Calculations on Cd3HgS2Se2 (space group R3m) with N12 yield a me* of 0.05 m_0.
With PBEsol, we obtain for K2NaIrH6 (space group Fm-3m) a me* of 0.47 m_0.
Calculations on In4AlP3Sb2 (space group I-4m2) with PBEsol (remark: doubtful: the gap is so narrow that the bands may be inverted) yield a me* of 0.03 m_0.
Calculations on MgZnSc4Se8 (space group F-43m) with PBEsol yield a me* of 0.25 m_0.
Calculations on ZnWO4 (space group P2/c) with r2SCAN yield a me* of 1.42 m_0.
With mBJ, we obtain for Pb4Sn2Te5Se (space group C2/m) (remark: doubtful) a me* of 0.17 m_0.
Calculations on KLi2F3 (space group I4/mmm) with vdW-DF2 yield a me* of 0.62 m_0.
Calculations on Zr2Pd2InSb (space group I-42d) with r2SCAN (remark: doubtful) yield a me* of 0.56 m_0.
Calculations on Ag2BiSbF8 (space group I4/mmm) with PBEsol yield a me* of 0.48 m_0.
With r2SCAN+rVV10, we obtain for YHBrI (space group P-3m1) (remark: doubtful: differences from other cells or methods may come from unequal k-meshes, smearings or other settings) a me* of 0.92 m_0.
Calculations on GaAl3As2Sb2 (space group Pm) with PBEsol yield a me* of 0.16 m_0.
Calculations on a sheet of WSSe (space group Pm) (1 layer) with TASK yield a me* of 0.32 m_0.
With r2SCAN+D3(BJ), we obtain for ordered Al0.5Ga0.5Te (space group Cm) (remark: doubtful) a me* of 0.28 m_0.
Calculations on ZrS2I2 (space group P-1) with LDA yield a me* of 1.67 m_0.
With PBEsol, we obtain for Rb3TaSe3Te (space group Cmc21) a me* of 1.00 m_0.
Calculations on GaSc2N3 (space group Imm2) with PBEsol (remark: doubtful: it relaxed to a cell whose proportions differ from the given one's by over 8%) yield a me* of 0.69 m_0.
With BEEF-vdW, we obtain for LuH2Br (space group R-3m) (remark: doubtful) a me* of 0.69 m_0.
With PBEsol+D3, we obtain for Cs4BaSrCd2As4 (space group I-42m) a me* of 0.14 m_0.
With WC, we obtain for ordered Mg0.5Hg0.5S (space group Pmn21) a me* of 0.17 m_0.
With HISS, we obtain for Sr3SiCl2 (space group Immm) (remark: doubtful) a me* of 0.40 m_0.
Calculations on copper germanium sulphide (Cu2GeS3) (space group Cmc21) with HISS yield a me* of 0.25 m_0.
With LDA, we obtain for Ba3SrTaNbO9 (space group P3m1) a me* of 0.79 m_0.
Calculations on AgCu2PSe4 (space group I-42m) with MS0 yield a me* of 0.09 m_0.
With PBEsol, we obtain for Sr2AuN (space group R-3m) (remark: doubtful) a me* of 0.14 m_0.